Simulation summary

rhombohedral CeO4Th [R-3m, No. 166]; r2SCAN+rVV10; volume: 13.9 Å³/atom
orthorhombic AsO5TlZn [Pnnm, No. 58]; HSE06; calculated band gap: 2.17 eV
monoclinic O5SbV [C2/c, No. 15]; r2SCAN+U; energy of formation: -1.94 eV/atom
monoclinic K5Mo2O8(OH)·H2O [P2_1/m, No. 11]; r2SCAN; hole self-trapping energy: 1.37 eV; depth of the self-trapped hole's level: 2.85 eV; depth of the level of a hole self-trapped on O: 2.85 eV
Ca3SnGe2(BO3)6 [P-1]; HSE06; calculated band gap: 6.40 eV
monoclinic Cl4GeH12S12Zn7 [C2, No. 5]; r2SCAN; density: 2.62 g/cm³; energy above competing phases: 30 meV/atom; cohesive energy: 2.88 eV/atom
monoclinic K3Po3Si [C2/c, No. 15]; r2SCAN+rVV10; density: 4.79 g/cm³; energy above competing phases: -22 meV/atom; cohesive energy: 2.91 eV/atom
cubic As8Zr7 [Fm-3m, No. 225], (100) surface; r2SCAN+rVV10; surface energy: 0.91 J/m2
orthorhombic AuNZr2 [Cmcm, No. 63], (130) surface; r2SCAN; work function: 3.47 eV
monoclinic Bi23GeIn23Sn [Pm, No. 6]; r2SCAN+rVV10; volume: 30.3 Å³/atom
SrB4O7 [C2]; r2SCAN; energy of formation: -2.81 eV/atom; vs measured: SrB4O7 (orthorhombic, Pmn21): formation enthalpy = -3332.6 kJ/mol, or -2.8783 eV/atom (298 K)
IrPd11Au4Sn10Sb6 [P-3m1], (10-11) surface; LDA; surface energy: 1.08 J/m2